DFT results

SCAN+rVV10 predicts that neutral Si on the Fe site (SiFe) in tetragonal CaFeNiSi2 (space group I-4m2, #119) (45-site supercell) has a density of states N(E) averaged over approximately E_F ± 0.4 eV of 0.478 states/eV per atom.
HSE predicts that rhombohedral PtTe (space group R-3m, #166) has a density of states N(E) averaged over approximately E_F ± 0.4 eV of 0.378 states/eV per atom.
GGA-PBEsol predicts that BaSrZn2SiSn (space group P3m1) has a density of states N(E) averaged over approximately E_F ± 0.4 eV of 0.328 states/eV per atom.
r²SCAN-L predicts that Ga substituting for Al in LaIrAl (space group P-62m) (16.7% Ga) has a density of states N(E) averaged over approximately E_F ± 0.4 eV of 0.681 states/eV per atom.
r²SCAN+D4 predicts that CaAuIn (space group Pnma) has a density of states N(E) averaged over approximately E_F ± 0.4 eV of 0.419 states/eV per atom.
GGA-PBEsol gives tetragonal CoFeGaNi (space group I-4m2, #119) a density of states N(E) averaged over approximately E_F ± 0.4 eV of 0.725 states/eV per atom, a degree of spin polarisation around E_F of -44.00 % and a largest atomic spin magnetic moment of 2.684 μ_B.
GGA-PBEsol predicts that tetragonal Pd3RhZr8 (space group P4/mmm, #123) has a density of states N(E) averaged over approximately E_F ± 0.4 eV of 0.757 states/eV per atom.
HSE12s predicts that V substituting for Mo (site 1 of 4) in TaMo3 (space group P4/mmm) (1 in 24) has a density of states N(E) averaged over approximately E_F ± 0.4 eV of 0.451 states/eV per atom.
r²SCAN predicts that a neutral Sc-site vacancy (VSc) in tetragonal Al2ScSi (space group I-4m2, #119) (36-site supercell) has a density of states N(E) averaged over approximately E_F ± 0.4 eV of 0.345 states/eV per atom.
GGA-PBEsol predicts that Pb on the In site (PbIn) (site 2 of 2) in trigonal In3La9N2 (space group P-3m1, #164) (1/6 substitution) has a density of states N(E) averaged over approximately E_F ± 0.4 eV of 0.910 states/eV per atom.
r²SCAN+SOC gives a neutral Ir-site vacancy (VIr) in rhombohedral Cu3Ir2Mo3 (space group R32, #155) (32-site supercell) a density of states N(E) averaged over approximately E_F ± 0.4 eV of 0.692 states/eV per atom.
r²SCAN gives Ti3Ru3IrPt2Sn3 (space group Imm2) a density of states N(E) averaged over approximately E_F ± 0.4 eV of 0.319 states/eV per atom, a G_Hill of 88.56 GPa, a modulus of elasticity (Hill average) of 233.4 GPa, a mixing energy relative to TiRuIrSn and TiRuPtSn in the I-4m2 structure of -3.181 meV per atom, a ν_H of 0.318 and an isotropic aggregate V_P of 5.228 km/s.
HSE gives a neutral Si-site vacancy (VSi) (site 3 of 4) in orthorhombic Mo2Si3Ti3 (space group Amm2, #38) (32-site supercell) a density of states N(E) averaged over approximately E_F ± 0.4 eV of 0.527 states/eV per atom.
GGA-PBEsol predicts that orthorhombic Bi4La3SbY2 (space group Imm2, #44) has a density of states N(E) averaged over approximately E_F ± 0.4 eV of 0.207 states/eV per atom and a mixing energy relative to La5Bi4Sb and Y5Bi4Sb in the Immm structure of 17.66 meV per atom.
r²SCAN predicts that orthorhombic CoFe5Pd2Pt2 (space group Pmm2, #25) has a density of states N(E) averaged over approximately E_F ± 0.4 eV of 0.697 states/eV per atom, a degree of spin polarisation around E_F of -65.41 %, a largest atomic spin magnetic moment of 3.321 μ_B and a mixing energy relative to Fe5CoPt4 and Fe5CoPd4 in the Pmmm structure of -4.207 meV per atom.
HSE predicts that a neutral Sc-site vacancy (VSc) (next to 2 As, 3 P and 1 Sb) in monoclinic As2P3SbSc6 (space group C2/m, #12) (36-site supercell) has a density of states N(E) averaged over approximately E_F ± 0.4 eV of 0.196 states/eV per atom.
GGA-PBEsol gives neutral Se on the Sc site (SeSc) (next to 4 As and 2 Se) in tetragonal AsSc2Se (space group P4/mmm, #123) (32-site supercell) a density of states N(E) averaged over approximately E_F ± 0.4 eV of 0.434 states/eV per atom.
HISS predicts that monoclinic As4La2ScZr (space group P2/m, #10) has a density of states N(E) averaged over approximately E_F ± 0.4 eV of 0.222 states/eV per atom.
GGA-PBEsol gives LiFe3C (space group Pm-3m) a density of states N(E) averaged over approximately E_F ± 0.4 eV of 0.851 states/eV per atom, a degree of spin polarisation around E_F of -61.31 %, a G_Hill of 89.15 GPa, a modulus of elasticity (Hill average) of 232.2 GPa, a single-crystal elastic constant C11 of 380.4 GPa and a single-crystal elastic constant C12 of 103.7 GPa.
BEEF-vdW gives Y3BiTe2 (space group C2/m) a density of states N(E) averaged over approximately E_F ± 0.4 eV of 0.528 states/eV per atom.
rev-vdW-DF2 predicts that monoclinic Ga2S2Te (space group C2/m, #12) has a density of states N(E) averaged over approximately E_F ± 0.4 eV of 0.271 states/eV per atom.
r²SCAN+D3(BJ)-ATM predicts that a neutral In-site vacancy (VIn) (12-fold site) in monoclinic Ag4CuIn (space group Cm, #8) (36-site supercell) has a density of states N(E) averaged over approximately E_F ± 0.4 eV of 0.274 states/eV per atom.
HSE gives La on the Ba site (LaBa) in rhombohedral AlBaCaPt (space group R3m, #160) (1/7 substitution) a density of states N(E) averaged over approximately E_F ± 0.4 eV of 0.736 states/eV per atom.
r²SCAN predicts that Sb substituting for Pt (site 1 of 2) in D024 TiPt3 (space group P63/mmc) (1 in 24) has a density of states N(E) averaged over approximately E_F ± 0.4 eV of 0.594 states/eV per atom.